Simulation summary

* ZnSr4 in I4/mmm, no. 139: DFT (PBEsol) second-order elastic constant C33 27.72 GPa, second-order elastic constant C44 12.73 GPa, νH 0.224, vL (polycrystal) 3.100 km s⁻¹, transverse sound velocity vt of the polycrystalline aggregate 1.849 km s⁻¹, Debye temperature from elastic wave velocities 175.6 K
* A15 AuV3, +1% uniaxial strain along [110]: PBEsol+DMFT largest long-lived d-shell local moment in the paramagnetic state 0.555 μB, highest instantaneous on-site magnetic moment of the d electrons 1.998 μB, m*/m_band 1.532